Computed values

Compound & Symmetry & Method & Remark & Result \\
\hline
Sr2CaBN3 & P4/mmm & sX-LDA & - & computed smallest direct gap 1.190 eV \\
Sn3SiS4Se4 & P2/m & rev-vdW-DF2 & doubtful & hole mass (harmonic mean over directions) 0.609 m_e \\